YScCu(110) (No. 107) (9.4 Å thick) was studied in DFT (r2SCAN), where its work function equals 3.04 eV.
Sr2Mg6Zn3(10-10) (No. 189) (14.7 Å thick) was studied in DFT (r2SCAN), where its work function equals 3.24 eV.
Ti2MoAl(110) (No. 123) (11.4 Å thick) was studied in HSEsol+SOC, where its work function equals 4.64 eV.
A sheet of MnSnSe4 (No. 12) (1L) was studied in rVV10, where its work function equals 5.68 eV.
PdNiF2(11-20) (No. 166) (7.1 Å thick) was studied in DFT (r2SCAN) (remark: doubtful), where its work function equals 4.03 eV.
ScZrSi(100) (No. 129) (16.0 Å thick) was studied in r2SCAN+rVV10, where its work function equals 3.54 eV.
Within SOGGA, the (11-20) surface of Co4NiCu (P3m1) (7.4 Å film) is found to have a work function of 4.42 eV.
A (001) film of MoRu6 (about 12 Å thick ({210} on the underlying cubic axes), with Co for the outermost Ru) was studied in DFT (LDA), where its work function equals 4.74 eV.
Within SOGGA, In2AlSb3(100) (No. 59) (5.0 Å thick) (remark: doubtful) is found to have a work function of 4.34 eV.
Within PBEsol+SOC, the (110) facet of tetrataenite (FeNi) (5.2 Å thick) is found to have a work function of 4.76 eV.
SrCaAuZn(010) (No. 38) (8.6 Å thick) was studied in MVS, where its work function equals 2.97 eV.
Within DFT-PBEsol, the (10-10) surface of AuAg5 (P-62m) (4.3 Å film) (remark: doubtful) is found to have a work function of 4.59 eV.
Ni2AuSn2(11-20) (No. 156) (8.5 Å thick) was studied in DFT-PBEsol, where its work function equals 4.67 eV.
A (001) film of CdSn4Se5 (about 15 Å thick ({100} on the underlying cubic axes), with Te for the outermost Se) was studied in hybrid DFT (HSE06) (remark: doubtful), where its work function equals 4.12 eV.
Within DFT-PBEsol, a (001) film of Y6Ru5Ag (about 7 Å thick ({110} on the underlying cubic axes)) is found to have a work function of 3.83 eV.
Within DFT (r2SCAN), Rh6Al2B(111) (No. 225) (4.5 Å thick) is found to have a work function of 4.92 eV.